MS1 gives Ga2InNaS4 (I4/m, No. 87) (remark: doubtful: the cell and its end members may not have kept one structure) an energy relative to the composition-weighted average of InGaS2 and NaGaS2 in their I4/mcm forms of 74.09 meV atom⁻¹.

DFT (PBEsol) predicts that Hf2Ta2C3 (I4/mmm) has a density of states N(E) averaged over approximately EF ± 0.2 eV of 0.546 states/eV per atom, a Voigt–Reuss–Hill shear modulus of 142.1 GPa, an aggregate Young's modulus Y (VRH) of 358.9 GPa, a single-crystal elastic constant C11 of 463.4 GPa, a single-crystal elastic constant C12 of 155.3 GPa and a single-crystal elastic constant C13 of 130.4 GPa.

CHGNet 0.3.0 (machine-learned potential) predicts that AuCo2Fe2Ti (Imm2, No. 44) (+2% biaxial strain in the (001) plane, other dimensions held) (remark: without LO-TO splitting) has a maximum zone-center phonon frequency (no LO-TO splitting) of 226 cm⁻¹.

DFT (PBEsol) gives Pd2InF8 (C2/m) a Debye temperature from elastic wave velocities of 254.8 K.

DFT (PBEsol) predicts that Ag2Ba3Mg (P4/mmm, No. 123) has a density of states N(E) averaged over approximately EF ± 0.2 eV of 0.993 states/eV per atom, a Voigt–Reuss–Hill shear modulus of 13.27 GPa, an aggregate Young's modulus Y (VRH) of 33.54 GPa, a single-crystal elastic constant C11 of 40.18 GPa, a single-crystal elastic constant C12 of 14.82 GPa and a single-crystal elastic constant C13 of 16.99 GPa.

HSE06 hybrid DFT predicts that AgSi2V (P4/mmm, No. 123) has a theoretical VBM–CBM gap of 0.00 eV.

HISS predicts that AgCsF6Si (P312, No. 149) has a theoretical lowest direct band-gap energy E_dir of 6.391 eV.

mBEEF predicts that Li2TiTeO6 (Fm-3m) has a cell volume per atom of 11.0 Å³/atom.

HSE12s gives Al3Co2Ni (P4/mmm, No. 123) a lowest Γ-point phonon frequency excluding acoustic modes (imaginary reported as negative) of 154.1 cm⁻¹.

DFT (PBEsol) gives La3LuCo4Si4 (I4mm) (remark: doubtful: it relaxed to a cell whose proportions differ from the given one's by over 8%) a theoretical VBM–CBM gap of 0.00 eV.

r2SCAN+rVV10 predicts that IrRhPt4Al4 (C2/m) (remark: doubtful: it includes the strain energy of another functional's geometry) has a formation energy of -0.89 eV/atom.

HSE06 hybrid DFT gives ordered ScAs0.25Sb0.75 (Cmmm, No. 65) a formation energy of -1.23 eV/atom.